DFT results

1. ScCo₄Al₈ (#139), neutral Co vacancy defect (Vac_Co), 26-atom host supercell: DFT-r2SCAN electronic DOS in a window of about ±0.4 eV centered on the Fermi energy 0.556 states/eV per atom
2. Pt₃Cu₂Al₃ (#99), neutral H interstitial defect (Hᵢ), 32-atom host supercell: DFT-HSE06 electronic DOS in a window of about ±0.4 eV centered on the Fermi energy 0.278 states/eV per atom